{"formula": "monoclinic Al3FeO6", "sg": "Pm, No. 6", "xc": "HSE06", "calculated bandgap [eV]": 3.85}
{"formula": "orthorhombic InNaRb2Sb2", "sg": "Ibam, No. 72", "xc": "GGA-PBE", "volumetric mass density [g/cm^3]": 4.03, "cohesive energy [eV per atom]": 2.19}
{"formula": "MgF2", "sg": "I41/amd", "xc": "r²SCAN+D3", "net magnetization [Bohr magnetons per atom]": 0.00}
{"formula": "orthorhombic Mn3Li4K2S6", "sg": "Cmm2, No. 35", "xc": "r²SCAN", "enthalpy of formation [eV per atom]": -1.31}
{"formula": "rhombohedral AlMgEuO4", "sg": "R3m, No. 160", "xc": "GGA-PBEsol", "energy to promote an f electron to empty band states (Hubbard-I limit) [eV]": 7.8}
{"formula": "monoclinic NiAg3F6", "sg": "P21/c, No. 14", "case": "element: Ni", "xc": "r²SCAN+U+V", "average linear-response Hubbard U (r2SCAN) [eV]": 6.62, "mean linear-response V (metal–ligand, r2SCAN) [eV]": 1.08}
{"formula": "Cs2P2S6", "sg": "Immm", "xc": "r²SCAN", "enthalpy of formation [eV per atom]": -0.85}
{"formula": "tetragonal WSrLiF8", "sg": "I-4, No. 82", "xc": "r²SCAN+U", "volumetric mass density [g/cm^3]": 4.93}
{"formula": "monoclinic RhNiK2O6", "sg": "C2/c, No. 15", "xc": "r²SCAN+U", "net magnetization [Bohr magnetons per atom]": 0.00}
{"formula": "cubic ReRb2Br6", "sg": "Fm-3m, No. 225", "xc": "r²SCAN+rVV10", "volume per atom [Å^3/atom]": 31.3}
{"formula": "cubic Cr", "sg": "Im-3m, No. 229", "xc": "GGA-PBE", "bulk modulus B [GPa]": 186, "measured": "bulk modulus = 160 GPa (298 K)"}
{"formula": "rhombohedral PbPtRh3Dy", "sg": "R3m, No. 160", "xc": "r²SCAN", "volumetric mass density [g/cm^3]": 13.68, "E_hull (compound itself excluded from the hull) [meV/atom]": 31, "N(E_F) [per eV per atom]": 0.47}
{"formula": "cubic Hg4OF6", "sg": "Fd-3m, No. 227", "xc": "r²SCAN", "net magnetization [Bohr magnetons per atom]": 0.00}
{"formula": "orthorhombic Mn2BiAgO6", "sg": "Imma, No. 74", "xc": "GGA-PBE", "calculated bandgap [eV]": 0.00}
{"formula": "tetragonal Be3Pd2Fe", "sg": "P4/mmm, No. 123", "xc": "r²SCAN", "net magnetization [Bohr magnetons per atom]": 0.38}
{"formula": "orthorhombic NiRb2O3", "sg": "Cmcm, No. 63", "xc": "r²SCAN", "net magnetization [Bohr magnetons per atom]": 0.00}
{"formula": "PbWO4", "sg": "I41/amd", "xc": "r²SCAN", "net magnetization [Bohr magnetons per atom]": 0.00}
{"formula": "orthorhombic TcTi2Si6", "sg": "C222, No. 21", "xc": "r²SCAN", "volumetric mass density [g/cm^3]": 4.96, "E_hull (compound itself excluded from the hull) [meV/atom]": 24, "cohesive energy [eV per atom]": 5.36, "N(E_F) [per eV per atom]": 0.34}
{"formula": "hexagonal CaLiAs", "sg": "P-62m, No. 189", "xc": "r²SCAN+rVV10", "enthalpy of formation [eV per atom]": -1.23}
{"formula": "monoclinic LiSO3F", "sg": "C2/m, No. 12", "xc": "r²SCAN", "net magnetization [Bohr magnetons per atom]": 0.00}
{"formula": "MgCuAs", "sg": "Pmmn", "xc": "r²SCAN", "net magnetization [Bohr magnetons per atom]": 0.00}
{"formula": "monoclinic VCrCd2O6", "sg": "P21/c, No. 14", "xc": "r²SCAN", "calculated bandgap [eV]": 0.64}
{"formula": "monoclinic GaCuI2Br2", "sg": "C2, No. 5", "xc": "r²SCAN+rVV10", "volumetric mass density [g/cm^3]": 4.72, "E_hull (compound itself excluded from the hull) [meV/atom]": 5, "cohesive energy [eV per atom]": 2.77}
{"formula": "tetragonal Sn3Cu10Pd5", "sg": "I4mm, No. 107", "xc": "r²SCAN", "volume per atom [Å^3/atom]": 14.3}